First-principles data

Zn3(AsO4)2 (P21/c), Zn vacancy, site 4e at 0.02 0.14 0.61 | r2SCAN with HSE06 band edges | emission width at 300 K (electron capture at charge -1) 0.77 eV
K3SeO4F (I4/mcm), point defect V(F), growth conditions giving the lowest defect formation energy | r2SCAN with HSE06 band edges (remark: further charges may be stable) | formation energy with Fermi level in mid gap -0.84 eV
Hg2AgBS4 (Pmn21), point defect F(S), at (0.21, 0.68, 0.58) on the 4b Wyckoff position | HSE06 | transition level above valence band (+1/-1) 1.36 eV | transition level below conduction band (+1/-1) 0.28 eV
LiGdCl4 (I41/a), (112) surface, ending in half a plane of Cl over Cl, half a plane of Cl and Cl | r2SCAN | filled surface states above valence top 0.48 eV | tensile surface stress averaged over directions 0.8 N/m
barium yttrium oxide (Pnma), point defect Ba(Y), 4c lattice site at (0.07, 0.25, 0.39) in reduced coordinates | r2SCAN with HSE06 band edges (remark: further charges may be stable) | unpaired electrons (charge 0) 1 | unpaired electrons (charge -1) 0.00
InHg2CuS4 (Pmn21), point defect Cu(In) | r2SCAN with HSE06 band edges (remark: further charges may be stable) | unpaired electrons (charge -1) 1
monoclinic HfO2 (P21/c), Si on Hf's site next to a vacancy of Hf | HSE06 (remark: Si_Hf–v_Hf can rearrange into a lower defect) | metastable transition level above valence band (-1/-2) 1.65 eV | metastable transition level below conduction band (-1/-2) 4.04 eV | metastable transition level above valence band (-2/-3) 1.43 eV | metastable transition level below conduction band (-2/-3) 4.26 eV
(1 0 3) BeCu2GeTe4 surface (I-4), terminated by Cu over Te | r2SCAN+rVV10 | work function 5.37 eV
sodium dichromate(VI) (P-1), (1 0 1)-oriented surface, terminated by O over NaO2, from the bulk band edges | HSE06 | ionization energy 8.49 eV
MgZr3PdPt2In2 (Amm2), (010) surface, ending in Zr over Pt | r2SCAN | tensile surface stress averaged over directions 1.5 N/m
2H-tungsten(IV) selenide, point defect Ir(W), growth conditions giving the lowest defect formation energy | r2SCAN+rVV10 with HSE06 band edges (remark: further charges may be stable) | formation energy with Fermi level in mid gap 2.65 eV
ZnCdTe2 (P-4m2), point defect Al(Zn), growth conditions giving the lowest defect formation energy | r2SCAN+rVV10 with HSE06 band edges | formation energy with Fermi level at valence band top (charge +1) -0.86 eV | formation energy with Fermi level at valence band top (charge 0) 0.94 eV | formation energy with Fermi level at valence band top (charge -1) 3.29 eV
(3 0 1) TlSe-type thallium monosulfide surface, terminated by S over 2 Tl | r2SCAN+rVV10 | surface energy 0.41 J/m2
(0 0 1) Pd4Ca4Si3 surface (C2/c), terminated by half a plane of Si over CaPd | r2SCAN | outer atoms move out from slab middle (Si) -0.29 Å
cadmium orthoarsenate (P21/c), point defect Mo(As), reduced coordinates (0.39, 0.09, 0.19), position 4e | r2SCAN with HSE06 band edges | transition level below conduction band (+1/0) 0.04 eV
(0001) titanium(III) phosphide surface (P63/mmc), terminated by half a plane of P over Ti | r2SCAN | tensile surface stress averaged over directions 0.5 N/m